DFT results

crystal	case	theory	remark	energy of the transition state relative to the gas-phase reactant [eV]
conversion of adsorbed Ru(acac)2(CO)₂ into adsorbed Ru(CH₃C(O)CHC(CH₂)O)(acac)(CO)₂ plus adsorbed H on Ru(10-15) covered beforehand with 5.9 Si per nm²	1.69 nm² cell, acac: acetylacetonate	RPBE//rev-vdW-DF2	-	1.58
oxygen loss from adsorbed HCOOH (HCOOH* → CHOH* + O*) on the Ir(111) slab carrying 1.9 preadsorbed C5H4Me groups per nm²	1.61 nm² surface supercell	optB88-vdW//rev-vdW-DF2	the same calculation in rev-vdW-DF2 missed its lab check on clean surfaces' barriers; any barrier to entering the layer is left out	0.06
cleavage of Si₂H₆* into SiH₃SiH₂* + H* on a tetragonal MoSi₂(112) slab terminated by Si and pre-covered by 4.0 PF₃ per nm²	1.24 nm² surface supercell	RPBE//rev-vdW-DF2	the layer has a lower arrangement that the search missed; the surface itself rearranges; counts from the reactant's rearranged layer; the top may be too high, as its layer is in a higher form than the reactant's; the search may have missed a lower arrangement of the layer	0.90
AlCl₃* → AlCl₂* + Cl* on Co(0001)	-	optB88-vdW//rev-vdW-DF2	the same calculation in rev-vdW-DF2 missed its lab check; it probably has a faster way to split; an earlier saddle may be higher; a reactant or product has no intact minimum	-1.79